formula; system; functional; work function φ [eV]
Cu2 Pt1; film, in (001) orientation,, roughly 11 angstroms thick; HSE06; 5.27